[r2SCAN meta-GGA] MgZnO2 (P3m1, no. 156) (remark: doubtful: it includes the strain energy of another functional's geometry): formation energy = -2.3 eV/atom
[DFT (PBEsol)] MgSn3O4 (P21/m): formation energy = -1.6 eV/atom
[MACE-MPA-0 (machine-learned potential)] Al6SbP2As3 (Cm, no. 8): formation energy = -0.5 eV/atom
[DFT (PBE)] ZrTiVN3 (P3m1, no. 156) (remark: doubtful: it includes the strain energy of another functional's geometry): formation energy = -1.4 eV/atom
[PET-OMat-S (machine-learned potential)] HfSnSe2Te2 (Pm, no. 6), 2D form, 1-layer slab (remark: doubtful: it includes the strain energy of another functional's geometry): formation energy = -0.6 eV/atom
[PET-MAD-S 1.6 (machine-learned potential)] Zn5S3Se2 (R3m, no. 160): formation energy = -1.0 eV/atom
[SevenNet-0 (machine-learned potential)] W2MoSiGe5 (C2, no. 5): formation energy = -0.1 eV/atom
[DFT-LDA] NbSeTe (P63mc) (remark: doubtful: it includes the strain energy of another functional's geometry): formation energy = -0.7 eV/atom
[DFT (PBEsol)] ScCuSi (P-62m, no. 189): formation energy = -0.7 eV/atom
[MACE-MPA-0 (machine-learned potential)] Cr8CN3 (C222, no. 21): formation energy = -0.3 eV/atom
[DFT (PBEsol)] BaSrZrSnO6 (I4/mmm, no. 139): formation energy = -2.8 eV/atom
[MACE-MPA-0 (machine-learned potential)] lanthanum yttriate (LaYO3) (P3m1, no. 156): formation energy = -3.6 eV/atom
[MACE-MPA-0 (machine-learned potential)] In5PAsSb3 (R3m, no. 160): formation energy = -0.1 eV/atom
[PW91] Nb2WTaMo (Amm2, no. 38) (remark: doubtful: it includes the strain energy of another functional's geometry): formation energy = -0.1 eV/atom
[MACE-MPA-0 (machine-learned potential)] NaAuCu2Hg2I8 (F222, no. 22): formation energy = -0.5 eV/atom
[DFT-LDA] YInAl6O12 (P1, no. 1) (remark: doubtful: it includes the strain energy of another functional's geometry): formation energy = -3.2 eV/atom
[PET-MAD-S 1.6+D3(BJ) (machine-learned potential)] PbTiCl6 (R3, no. 146), 2D form, 1-layer slab: formation energy = -1.6 eV/atom
[PET-OMat-S (machine-learned potential)] Ga4Al4P3N5 (I-42m, no. 121): formation energy = -0.6 eV/atom
[PET-OMat-S (machine-learned potential)] FeRu3 (P63/mmc): formation energy = 0.1 eV/atom
[r2SCAN meta-GGA] InGaAl2O6 (R3, no. 146) (remark: doubtful: it includes the strain energy of another functional's geometry): formation energy = -2.6 eV/atom
[PET-OMAD-S (machine-learned potential)] GeBi2Te4 (R3m), sheet, 1 layer (remark: doubtful: it includes the strain energy of another functional's geometry): formation energy = -0.1 eV/atom
[PBE+D3(BJ)] PbTl2GeTe2 (R3m): formation energy = 0.1 eV/atom
[r2SCAN meta-GGA] HgZnSeTe (R3m, no. 160) (remark: doubtful: it includes the strain energy of another functional's geometry): formation energy = -0.4 eV/atom
[MACE-MPA-0 (machine-learned potential)] FeCo2Ni2 (C2/m, no. 12): formation energy = 0.0 eV/atom
[DFT (PBE)] Sn3PtSe7S (Cm) (remark: doubtful: it includes the strain energy of another functional's geometry): formation energy = -0.4 eV/atom
[PBE+D3(BJ)] Ti2Se2STe (P3m1, no. 156): formation energy = -1.0 eV/atom
[DFT-LDA] GaAlO3 (R-3, no. 148) (remark: doubtful: it includes the strain energy of another functional's geometry): formation energy = -2.8 eV/atom
[DFT (PBE)] In2Ga3AlAs3P3 (P1, no. 1): formation energy = -0.3 eV/atom
[DFT (PBEsol)] MgZn2Te3 (Imm2, no. 44): formation energy = -0.5 eV/atom
[DFT (PBE)] Tl3AsSe2S (Cm, no. 8): formation energy = -0.3 eV/atom
[r2SCAN meta-GGA] disodium selenite (Na2SeO3) (P321, no. 150) (remark: doubtful: it includes the strain energy of another functional's geometry): formation energy = -1.6 eV/atom [measured: Na2SeO3 (P21/c): formation enthalpy -959.62 kJ/mol (single crystal, 298.15 K, solution calorimetry)]
[r2SCAN meta-GGA] HfZrTa2Nb2V2C8 (R3m, no. 160) (remark: doubtful: it includes the strain energy of another functional's geometry): formation energy = -0.7 eV/atom